Simulation summary

r2SCAN predicts that Ba3Zn3Ge2 (No. 63) has a N(EF) of 0.48 per eV per atom.
r2SCAN predicts that Mo2SbSe2 (No. 11) has a N(EF) of 0.42 per eV per atom.
r2SCAN predicts that Co2Pt (No. 139) has a N(EF) of 0.76 per eV per atom.
r2SCAN predicts that Zr2Zn3Al3 (Pmmm) has a N(EF) of 0.28 per eV per atom.